At the PBE level, neutral Ge_Zr in ordered Zr0.5Ti0.5Ge [Pmma] (32-atom cell, from the pure elements) (remark: doubtful: it includes the strain energy of another functional's geometry) shows a defect formation energy of 2.33 eV.